Computed values

Formula	System	Functional	Remark	Bond length averaged over the stretching bonds [angstrom]	Cartesian harmonic force constant k coupling the two atoms along their bond [eV/Å²]
SiO2(101) (α-cristobalite, 4.9 single silanols/nm²)	band of the symmetric Si-C stretch of CH3 bonded to Si (mixed with the symmetric Si-O stretch of O bonded to two Si; motion of the slab's own bonds; one mode per cell) at the reacting site after the step O-H* + SiMe3(NC4H8) → O-SiMe2(NC4H8)* + CH4, supercell cross-section 1.6 nm²	r2SCAN+rVV10	the product may have lower forms	1.852	15.7